First-principles data

With diffusion Monte Carlo on cohesion (with LDA's fixed nodes, against r²SCAN+rVV10), we obtain for orthorhombic MgCaSrAs2 [Cmc21, no. 36] a DMC correction to E_coh of -0.30 eV per atom.
With DFT-r2SCAN, we obtain for rhombohedral LaKTe2 [R-3m, no. 166] a bulk modulus B_0 of 27 GPa.